Calculated properties

Compound; System; Theory; Remark; Result
amorphous indium gallium zinc oxide with an atomic ratio of In:Ga:Zn = 1:4:1; "Ga atom (neighbours O at 1.85, 1.87, 1.89, 2.00 and 2.17 Å; nearest metal Ga at 2.92 Å; 4.64 Å from the defect) at an O vacancy (charge +1; the missing O was bonded to 1 In, 2 Ga and 1 Zn; nearest metals Ga at 1.8 Å, In at 2.3 Å, Zn at 2.7 Å, Ga at 2.8 Å and Zn at 3.2 Å)"; LAK on r2SCAN geometries; "a learned potential made the glass; this form is never the stable one in HSE06"; "s contribution to the local spin moment in the PAW sphere 0.007 electrons; p-projected spin density integrated over the atomic PAW sphere 0.005 electrons; d-projected spin population within the atomic PAW sphere 0.001 electrons"
amorphous indium gallium zinc oxide with an atomic ratio of In:Ga:Zn = 1:1:2; "In atom (neighbours O at 2.10, 2.11, 2.14 and 2.18 Å; nearest metal Zn at 2.81 Å; 2.06 Å from the defect) with the most spin in its sphere at an O vacancy (charge +1; the missing O was bonded to 3 In and 1 Zn; nearest metals Zn at 1.9 Å, In at 2.1 Å, In at 2.4 Å, In at 2.7 Å and Zn at 3.6 Å)"; LAK on r2SCAN geometries; "a learned potential made the glass; it may ionize in a larger cell; this form is never the stable one in HSE06"; "s contribution to the local spin moment in the PAW sphere 0.122 electrons; p-projected spin density integrated over the atomic PAW sphere 0.068 electrons; d-projected spin population within the atomic PAW sphere 0.004 electrons"
amorphous Ga-Zn oxide (Ga:Zn = 1:2); "O atom (neighbours Zn at 1.87 Å (which has 3 O), Zn at 1.88 Å (4 O), Zn at 1.98 Å (4 O); 2.46 Å from the defect) at interstitial H (charge 0; as a hydroxyl; nearest metals Ga at 2.4 Å, Zn at 2.5 Å, Ga at 2.6 Å, Zn at 2.7 Å and Zn at 2.8 Å)"; HSE06 on r2SCAN geometries; "a learned potential made the glass; this form is never the stable one in HSE06"; "s contribution to the local spin moment in the PAW sphere 0.008 electrons; p-projected spin density integrated over the atomic PAW sphere 0.055 electrons"
Ga2O3 (amorphous); "Ga atom (neighbours O at 1.94, 1.96, 1.97, 2.02 and 2.24 Å; H at 1.65 Å; nearest metal Ga at 2.94 Å; 1.65 Å from the defect) at an O vacancy holding one H (charge 0; as H on metal; the missing O was bonded to 3 Ga; nearest metals Ga at 1.7 Å, Ga at 1.8 Å, Ga at 1.9 Å, Ga at 3.3 Å and Ga at 3.3 Å)"; LAK on r2SCAN geometries; "a learned potential made the glass; this form is never the stable one in HSE06"; "s contribution to the local spin moment in the PAW sphere 0.028 electrons; p-projected spin density integrated over the atomic PAW sphere 0.026 electrons; d-projected spin population within the atomic PAW sphere 0.006 electrons"